Computed values

palladium dioxide(110) [Pnnm, #58] (O termination above O and 2 Pd, from the bulk band edges) was studied in hybrid DFT (HSE06), where its electron affinity equals 7.49 eV. Within hybrid DFT (HSE06), the (110) surface of In2AlN3 [Cmc21] (ending in InAlN over N, from the bulk band edges) is found to have an electron affinity of 4.01 eV. The (01-12) surface of MoF3 [R-3c] (ending in half a plane of F over F and Mo, from the bulk band edges) was studied in r2SCAN+U, where its electron affinity equals 2.85 eV. Cu₃Mn₂F₁₂·12H₂O(101) [P1̄, #2] (FH₂O termination above O, from the bulk band edges) was studied in r2SCAN+U, where its electron affinity equals 5.43 eV. alpha-Gd₂NCl₃(110) (half a plane of Cl termination above Cl, pattern: 1 of 2 that end so, from the bulk band edges) was studied in hybrid DFT (HSE06), where its electron affinity equals 2.21 eV. CaFeOSe(010) [Cmc2₁, #36] (Ca termination above Se, from the bulk band edges) was studied in DFT (r2SCAN), where its electron affinity equals 2.08 eV. antiferroelectric sodium cyanide(111) (C termination above Na, from the bulk band edges) was studied in hybrid DFT (HSE06), where its electron affinity equals 1.00 eV. MgBeSi₂P₄(101) [I4̄, #82] (P termination above Be, from the bulk band edges) was studied in hybrid DFT (HSE06), where its electron affinity equals 4.36 eV. Ca₆GaN₅(101̄1) [P6₃/mcm, #193] (CaN termination above Ca, from the bulk band edges) was studied in hybrid DFT (HSE06), where its electron affinity equals 2.34 eV. Within r2SCAN+rVV10, the (100) surface plane of potassium tetrabromopalladate(II) [P4/mmm, #123] (half a plane of K termination above 2 Br, from the bulk band edges) is found to have an electron affinity of 3.44 eV. Within DFT (r2SCAN), barium zincate(101̄0) [P3₁21, #152] (O termination above BaZn, from the bulk band edges) is found to have an electron affinity of 1.64 eV. Within r2SCAN+rVV10, the (11-20) surface of CdInSbTe [R3m] (ending in CdInSbTe over CdInSbTe, from the bulk band edges) is found to have an electron affinity of 4.48 eV. Within DFT (r2SCAN), BaGa₂O₃S(110) [Imm2, #44] (O termination above O and BaGa₂, from the bulk band edges) is found to have an electron affinity of 3.10 eV. Within r2SCAN+rVV10, the (010) surface of BaAs2 [Pc] (ending in half a plane of Ba over 2 As, Ba and As, from the bulk band edges) is found to have an electron affinity of 2.55 eV. NaLuP₂S₆(1̄12) [P1̄, #2] (S (out of 3 S) termination above S, 2 S (out of 3 S) and S, from the bulk band edges) was studied in DFT (r2SCAN), where its electron affinity equals 3.51 eV. Within hybrid DFT (HSE06), Sr₃Ti₂O₅F₄(001) [I4/mmm, #139] (TiO₂ termination above SrO, from the bulk band edges) is found to have an electron affinity of 3.40 eV.